Q: What does HSE06 on r2SCAN geometries give for a Zn atom (bonded to 4 O; 3.48 Å from the defect) at an O vacancy (charge +2; the missing O was bonded to 1 Ga and 2 Zn; nearest metals Zn at 2.2 Å, Zn at 2.3 Å, Ga at 2.7 Å, Ga at 3.1 Å and Zn at 3.3 Å) in amorphous Ga-Zn-O with Ga:Zn = 1:5 (remark: such values missed their lab check; a learned potential made the glass; includes a lasting rearrangement of the glass)?
A: The ⁶⁷Zn C_Q is -13.7 MHz.

Q: What does LAK on r2SCAN geometries give for a Zn atom (bonded to 4 O at 1.92 to 2.07 Å) in amorphous In-Zn-O with In:Zn = 1:5 (undefected host, quenched structure no. 4) (remark: such values missed their lab check; a learned potential made the glass)?
A: The ⁶⁷Zn C_Q is 16.6 MHz.